Calculated properties

C20H20Cl4CuN14 [P-1] | r2SCAN+rVV10 | energy of formation 0.02 eV per atom
C14H11CsO4 [C2/c] | r2SCAN+rVV10 | energy of formation -0.39 eV per atom
Y2IrPt3Ge4 [P-4m2] | r2SCAN meta-GGA | energy of formation -0.92 eV per atom
MgAuAl [P-62m] | r2SCAN meta-GGA | energy of formation -0.49 eV per atom
MgIr5Al4 [P4/mmm] | r2SCAN meta-GGA | energy of formation -0.96 eV per atom
La4Co2Ni5 [P2/m] | r2SCAN meta-GGA | energy of formation -0.11 eV per atom
YAu8Al4 [I4/mmm] | r2SCAN meta-GGA | energy of formation -0.50 eV per atom
C12H11FO4S [P-1] | r2SCAN+rVV10 | energy of formation -0.32 eV per atom